Calculations on CaPdRuSiGe (C2221) with HSE06 yield a calculated band gap of 0.0 eV.
Calculations on 2H-TaS2 (P63/mmc) (-1.5% uniaxial strain along [1-100]) with r2SCAN yield a calculated band gap of 0.0 eV.
With DD-RSH-CAM, we obtain for monoclinic PS (C2/c) (at 1 GPa) a calculated band gap of 3.3 eV.
With RS-DDH+SOC, we obtain for KCaI2Br (P1) a calculated band gap of 6.2 eV.